Computed values

crystal & symmetry & system & experimental value & method & remark & result \\
\hline
lithium indate & I-42d & - & - & DFT (LDA) & - & m$_e$* 0.31 m₀ \\
Li$_2$BeGeSe$_4$ & I-4 & - & - & DFT-r2SCAN & - & crystal density 3.945 g/cm³; mean nearest-neighbour (NN) spacing 2.335 Å; lattice constant a 5.822 Å; c 10.22 Å; average nearest-neighbor distance at the 4-coordinate Ge site 2.371 Å \\
Ge$_3$SeTe$_2$ & P3m1 & - & - & CHGNet 0.3.0 (machine-learned potential) & - & lowest Γ-point phonon frequency excluding acoustic modes (imaginary reported as negative) 20.58 1/cm \\
Cu$_2$CdSnSeTe$_3$ & Cm & +3% uniaxial strain parallel to [010] & - & DFT-HSE06 & - & cell volume per atom 29.3 Å^3/atom \\
SrGe2Se3 & P-3m1 & - & - & DFT (LDA) & - & heat of formation -0.80 eV atom⁻¹ \\
ordered Zr$_{0.5}$Ti$_{0.5}$NbSi & P4mm & - & - & DFT-PBEsol & without LO-TO splitting & maximum zone-center phonon frequency (no LO-TO splitting) 389 1/cm \\
MgWS4 & P2/c & -1.5% biaxial strain in the (100) plane & - & DFT-r2SCAN & - & cell volume per atom 20.2 Å^3/atom \\
Be$_3$MgSeTe$_3$ & R3m & - & - & r²SCAN+rVV10 & - & calculated electronic band gap 1.86 eV \\
Ti$_4$ZnCoN$_2$ & Amm2 & - & - & HISS & - & D(E) averaged from about 0.4 eV below to about 0.4 eV above E$_F$ 0.370 states/eV per atom \\
titanium orthosilicate & I-4 & biaxially strained by +1% in the (001) plane & - & DFT-PBEsol & - & cell volume per atom 20.7 Å^3/atom \\
Zr$_4$In$_3$ & P6/mmm & - & - & HSE03 & - & D(E) averaged from about 0.2 eV below to about 0.2 eV above E$_F$ 0.358 states/eV per atom; shear modulus (VRH average) 76.35 GPa; aggregate Young's modulus Y (VRH) 183.9 GPa; elastic stiffness constant C$_{11}$ 212.4 GPa; elastic stiffness constant C$_{12}$ 50.60 GPa; elastic stiffness constant C$_{13}$ 52.15 GPa \\
ZnCd$_2$Hg$_3$Te$_6$ & P3m1 & - & - & DFT-PBEsol & without LO-TO splitting & maximum zone-center phonon frequency (no LO-TO splitting) 176 1/cm \\
Sr2RuH6 & Fm-3m & - & - & optB88-vdW & - & m$_e$* 0.73 m₀ \\
Sr$_2$FeO$_3$ & Immm & - & - & DFT-r2SCAN & doubtful; without LO-TO splitting & maximum zone-center phonon frequency (no LO-TO splitting) 536 1/cm \\
Mg4SnTe5 & I4/mmm & - & - & DFT-PBEsol & without LO-TO splitting & maximum zone-center phonon frequency (no LO-TO splitting) 214 1/cm \\
Ti$_4$InC$_2$As & P-6m2 & - & - & DFT-PBEsol & without LO-TO splitting & maximum zone-center phonon frequency (no LO-TO splitting) 631 1/cm \\
HfZr$_2$GeO$_8$ & Cmm2 & - & - & evGW0@r²SCAN & - & calculated electronic band gap 4.37 eV \\
AlKCs$_2$Cl$_6$ & Fm-3m & - & - & r²SCAN0 & - & calculated electronic band gap 7.37 eV \\
Ti$_2$GeC & R-3m & - & Ti2GeC (211 MAX phase, P63/mmc): resistivity 30 μΩ cm (300 K); Ti2GeC (MAX phase): resistivity 30 μΩ cm (300 K, residual resistivity ratio 3.2) & DFT-r2SCAN & - & 300 K lattice-scattering resistivity in the basal plane 33.01 micro-ohm cm; c-axis ρ$_e$-ph at 300 K 60.75 micro-ohm cm; λ 0.716; 300 K electron mean free path 3.456 nm \\
ordered In$_{0.5}$Ga$_{0.5}$S$_{0.5}$Se$_{0.5}$ & P6$_3$mc & - & - & HSE06+D3(BJ) & - & lowest Γ-point phonon frequency excluding acoustic modes (imaginary reported as negative) 21.55 1/cm \\
R-niobia & C2/m & [001] axis strained by -3%, remaining dimensions unchanged & unstrained Nb2O5 (N, C2/m): highest zone-centre phonon 995 cm⁻¹ (298 K) & HISS & without LO-TO splitting & maximum zone-center phonon frequency (no LO-TO splitting) 870 1/cm \\
Cr$_5$Pb & Cmmm & lattice fixed to that of V$_5$Pb & - & DFT-PBEsol & doubtful & calculated electronic band gap 0.00 eV \\
HfWTi$_2$C$_4$ & R3m & lattice fixed to that of TaWTi$_2$C$_4$ & - & DFT-PBEsol & - & D(E) averaged from about 0.2 eV below to about 0.2 eV above E$_F$ 0.255 states/eV per atom \\
ThCs2Br5I & I4mm, tetragonal & +0.8% uniaxial strain along [100] & - & DFT-HSE06 & - & calculated minimum direct energy gap 4.853 eV; total energy per atom referenced to zero strain 0.077 meV per atom; uniaxial stress (+ tensile, − compressive) 0.059 GPa \\